- Mn6Fe6CoNi2 (Cm): DFT-PBEsol (remark: doubtful) mean distance from Ni to its 12 nearest neighbours 2.453 Å, mean distance from Co to its 12 nearest neighbours 2.450 Å